DFT results

amorphous ternary oxide containing gallium and zinc in a mole ratio of 2 to 1, O atom (bonded to 2 Ga and 1 Zn; 3.71 Å from the defect) at interstitial H (charge +1; as a hydroxyl; nearest metals Ga at 2.3 Å, Zn at 2.6 Å, Zn at 2.6 Å, Ga at 3.0 Å and Zn at 3.3 Å) by LAK on r²SCAN geometries (remark: such values missed their lab check; a learned potential made the glass) => C_Q(¹⁷O) 4.18 MHz
amorphous ternary oxide containing gallium and zinc in a mole ratio of 5 to 1, O atom (bonded to 2 Ga and 1 Zn; 2.91 Å from the defect) at an O vacancy with one H 3.9 Å away (charge -1; as H on metal; the missing O was bonded to 2 Ga and 2 Zn; the metals nearest to the vacant site are Ga at 1.4 Å, Ga at 1.7 Å, Ga at 2.1 Å, Ga at 3.0 Å and Ga at 3.6 Å) by HSE06 on r²SCAN geometries (remark: such values missed their lab check; a learned potential made the glass; metals trap two of the electrons) => C_Q(¹⁷O) 4.27 MHz
amorphous ternary oxide containing indium and zinc in a mole ratio of 2 to 1, O atom (bonded to 2 In and 2 Zn at 1.91 to 2.18 Å), quenched, defect-free, sample ID 4 by LAK on r²SCAN geometries (remark: such values missed their lab check; a learned potential made the glass) => C_Q(¹⁷O) 1.70 MHz
amorphous ternary oxide containing indium and zinc in a mole ratio of 5 to 1, O atom (bonded to 3 In and 1 Zn; 3.67 Å from the defect) at interstitial H (charge -1; as a hydroxyl; nearest metals Zn at 2.2 Å, In at 2.4 Å, In at 2.5 Å, In at 2.7 Å and In at 3.1 Å) by r²SCAN (remark: such values missed their lab check; a learned potential made the glass; the structure isn't a minimum in HSE06; it may ionize in a larger cell; metals trap two of the electrons, and in HSE06 such forms are almost never as stable as charge +1; includes a lasting rearrangement of the glass) => C_Q(¹⁷O) 1.34 MHz, asymmetry parameter of the nuclear quadrupole interaction 0.85
amorphous ternary oxide containing indium and gallium in a mole ratio of 1 to 1, O atom (bonded to 4 In; 3.97 Å from the defect) at interstitial H (charge -1; as H on metal; nearest metals In at 1.8 Å, Ga at 2.9 Å, Ga at 3.0 Å, Ga at 3.2 Å and Ga at 3.3 Å) by r²SCAN (remark: such values missed their lab check; a learned potential made the glass; usually not the lowest form at this charge) => C_Q(¹⁷O) 0.53 MHz, asymmetry parameter of the nuclear quadrupole interaction 0.69
amorphous ternary oxide containing gallium and zinc in a mole ratio of 1 to 1, O atom (bonded to 2 Ga and 1 Zn; 3.49 Å from the defect) at interstitial H (charge -1; as a hydroxyl; nearest metals Zn at 2.2 Å, Zn at 2.3 Å, Ga at 2.4 Å, Ga at 2.5 Å and Zn at 2.6 Å) by r²SCAN (remark: such values missed their lab check; a learned potential made the glass; metals trap two of the electrons; includes a lasting rearrangement of the glass; the sign means little, as η is near 1) => C_Q(¹⁷O) 4.88 MHz, asymmetry parameter of the nuclear quadrupole interaction 0.96
a-InGaZnO (In:Ga:Zn = 3:2:1), O atom (bonded to 2 In and 2 Ga; 2.36 Å from the defect) at interstitial H (charge +1; as a hydroxyl; nearest metals Ga at 2.4 Å, In at 2.6 Å, Ga at 2.7 Å, Ga at 2.7 Å and In at 3.2 Å) by r²SCAN (remark: such values missed their lab check; a learned potential made the glass) => C_Q(¹⁷O) -2.01 MHz, asymmetry parameter of the nuclear quadrupole interaction 0.66
amorphous Ga-Zn oxide (Ga:Zn = 1:2), O atom (bonded to 1 Ga and 3 Zn; 3.43 Å from the defect) at interstitial H (charge -1; as H on metal; nearest metals Zn at 1.6 Å, Ga at 2.9 Å, Zn at 3.0 Å, Zn at 3.2 Å and Ga at 3.4 Å) by HSE06 on r²SCAN geometries (remark: such values missed their lab check; a learned potential made the glass; usually not the lowest form at this charge) => C_Q(¹⁷O) 3.11 MHz
a-InGaZnO (In:Ga:Zn = 5:1:6), O atom (bonded to 2 In and 2 Zn; 3.56 Å from the defect) at interstitial H (charge +1; as a hydroxyl; nearest metals Ga at 2.4 Å, In at 2.6 Å, Zn at 2.9 Å, In at 3.1 Å and In at 3.2 Å) by HSE06 on r²SCAN geometries (remark: such values missed their lab check; a learned potential made the glass) => C_Q(¹⁷O) -2.97 MHz
amorphous ternary oxide containing indium and gallium in a mole ratio of 2 to 1, O atom (bonded to 2 In and 1 Ga; 2.48 Å from the defect) at an O vacancy holding two H (charge +2; as one H on metal and a hydroxyl; the missing O was bonded to 4 In; nearest metals In at 2.1 Å, In at 2.2 Å, In at 2.5 Å, In at 2.6 Å and Ga at 3.6 Å) by r²SCAN (remark: such values missed their lab check; a learned potential made the glass) => C_Q(¹⁷O) 4.58 MHz, asymmetry parameter of the nuclear quadrupole interaction 0.73
amorphous ternary oxide containing indium and zinc in a mole ratio of 1 to 3, O atom (bonded to 3 In and 2 Zn at 1.96 to 2.37 Å), quenched, defect-free, sample ID 5 by r²SCAN with semicore states (remark: such values missed their lab check; a learned potential made the glass; the sign means little, as η is near 1) => C_Q(¹⁷O) -2.74 MHz
amorphous ternary oxide containing indium and gallium in a mole ratio of 1 to 2, O atom (bonded to 4 In; 3.45 Å from the defect) at an O vacancy holding one H (charge +1; as H on metal; the missing O was bonded to 2 In and 1 Ga; nearest metals Ga at 1.7 Å, In at 2.1 Å, In at 2.3 Å, Ga at 3.4 Å and Ga at 3.5 Å) by HSE06 on r²SCAN geometries (remark: such values missed their lab check; a learned potential made the glass) => C_Q(¹⁷O) 5.13 MHz